Calculated properties

Task: estimate the r2SCAN meta-GGA result for Hf3AlC2 MAX phase (space group P63/mmc).
Answer: surface energy of the lowest termination of the easiest face at the C-rich limit 1.97 J/m² and work function of the lowest termination of the easiest face at the C-rich limit 4.28 eV

Task: estimate the HSE06 hybrid DFT result for cubic GdHO (space group F-43m).
Answer: calculated least direct gap 4.88 eV and calculated band gap with spin-orbit coupling 4.68 eV